Computed values

rutile SnO2 in P42/mnm, Hf on Sn's site, in the growth that favours it most
functional: r2SCAN with HSE06 band edges
formation energy at the VBM for charge state 0: 0.33 eV

high-barium disilicate, point defect O_i, in the growth environment that most promotes this defect
functional: r2SCAN with HSE06 band edges
formation energy at the VBM for charge state +2: 0.72 eV

La2Ti2SiO9 in C2/m, point defect Ti_Si, in the growth environment that most promotes this defect
functional: r2SCAN with HSE06 band edges
formation energy at the VBM for charge state 0: 0.62 eV

Ca2ZnO3 in Cmc21, point defect Ca_Zn, in the growth environment that most promotes this defect
functional: r2SCAN with HSE06 band edges
formation energy at the VBM for charge state 0: 0.49 eV

Ag2BeSiS4 in I-4, point defect Mn_Be, in the growth environment that most promotes this defect
functional: r2SCAN with HSE06 band edges
remark: further charges may be stable
formation energy at the VBM for charge state 0: 0.12 eV

fergusonite lutetium niobate in C2/c, point defect Cl_O, Wyckoff site 8f, x = 0.17, y = 0.29, z = 0.66, optimal growth conditions for forming this defect
functional: r2SCAN with HSE06 band edges
remark: further charges may be stable
formation energy at the VBM for charge state +1: -1.44 eV

magnesium orthovanadate in R-3m, point defect Mo_V, in the growth environment that most promotes this defect
functional: r2SCAN with HSE06 band edges
remark: further charges may be stable
formation energy at the VBM for charge state +1: -2.70 eV
formation energy at the VBM for charge state 0: 1.23 eV

InGa3O6 in P-1, point defect Fe_Ga, 2i site, fractional coordinates 0.42, 0.69, 0.82, growth regime where this defect forms most readily
functional: r2SCAN with HSE06 band edges
formation energy at the VBM for charge state +1: -1.14 eV
formation energy at the VBM for charge state 0: 0.22 eV

carbon in Fd-3m, point defect Ce_C, in the growth environment that most promotes this defect
functional: r2SCAN with HSE06 band edges
formation energy at the VBM for charge state +2: 16.44 eV
formation energy at the VBM for charge state +1: 17.24 eV
formation energy at the VBM for charge state 0: 18.81 eV
formation energy at the VBM for charge state -1: 23.60 eV

BaNiO2 in Cmcm, Ba on Ni's site, in the growth that favours it most
functional: r2SCAN with HSE06 band edges
remark: further charges may be stable
formation energy at the VBM for charge state 0: 2.93 eV

SrLa2S2F4 in I4/mmm, point defect H_i, in the growth environment that most promotes this defect
functional: r2SCAN with HSE06 band edges
formation energy at the VBM for charge state +1: -0.14 eV

CuNbO3 in C2/m, point defect Cl_O, 4i site, fractional coordinates 0.32, 0, 0.98, growth regime where this defect forms most readily
functional: r2SCAN with HSE06 band edges
remark: further charges may be stable
formation energy at the VBM for charge state +1: -0.10 eV
formation energy at the VBM for charge state 0: 1.68 eV